{"formula": "hydroxylated monoclinic HfO2 (001) with a bridging OH density of 7.6 nm⁻²", "case": "reaction O-H* + (O)2Zr(NMe2)2* → (O)3Zr(NMe2)* + HNMe2 (later ligand exchange; following O-H* + Zr(NMe2)4 → O-Zr(NMe2)3* + HNMe2 and then O-H* + O-Zr(NMe2)3* → (O)2Zr(NMe2)2* + HNMe2; the grafted Zr is bonded to three O of the surface), simulation box cross-sectional area: 1.06 nm2", "xc": "r²SCAN+rVV10", "remark": "may be largely strain", "equilibrium length of the product's newly created Zr-O bond [Å]": 1.95}
{"formula": "amorphous Ta2O5 with 4.7 OH/nm²", "case": "reaction O-H* + O-Zr(C5H5)(NMe2)2* → (O)2Zr(C5H5)(NMe2)* + HNMe2 (later ligand exchange; following O-H* + ZrCp(NMe2)3 → O-Zr(C5H5)(NMe2)2* + HNMe2; the grafted Zr is bonded to one O of the surface; one surface proton has also moved), slab model with a 1.27 nm² lateral cell", "xc": "r²SCAN+rVV10", "remark": "one patch of a glass that a learned potential made; the starting surface has a lower form", "formed Zr-O bond length in the final state (FS) [Å]": 2.13}